Simulation summary

Calculations on cubic TiCaO₃ with PBE0 yield a theoretical band gap of 4.15 eV. Measurements on TiCaO3 (perovskite) find a band gap of 3.5 eV (approximate value).